With PBEsol ΔSCF on r2SCAN+rVV10 geometries, we obtain for a C atom (in C7H6O; bonded to 3 C) of reacted benzaldehyde (inserted into a surface Si-O bond) on SiO2 (amorphous, dried, strained and exposed Si, free OH: 1.4/nm²) (surface coverage 0.69 nm⁻²) (remark: its lab check passed, but had no case like this; one small patch, and a learned potential made the glass; the surface is metastable, as it has a lower form; other products may be lower) a core-level C 1s binding energy (from the vacuum level of the adsorbate-free surface, calibrated to one measured line) of 290.03 eV. Calculations on an O atom (bonded to 3 In and 1 Ga; 3.26 Å from the defect) at interstitial H (charge -1; as a hydroxyl; nearest metals Ga at 2.5 Å, Zn at 2.6 Å, Zn at 2.7 Å, In at 2.7 Å and Zn at 2.8 Å) in a-InGaZnO4 cooled at a rate of 270 × 10¹² K/s with DFT-r2SCAN (remark: such values missed their lab check; a learned potential made the glass; it may ionize in a larger cell; metals trap two of the electrons, and in HSE06 such forms are almost never as stable as charge +1; includes a lasting rearrangement of the glass) yield a quadrupole coupling C_Q of ¹⁷O of 3.14 MHz and a field-gradient asymmetry η of 0.08.